Calculated properties

Q: What does TM give for Mg4Al3GaS10 (space group #8) (remark: doubtful: it includes the strain energy of another functional's geometry)?
A: The energy of mixing from Mg2Ga2S5 and Mg2Al2S5 in the P-3m1 structure is 0.017 meV/atom.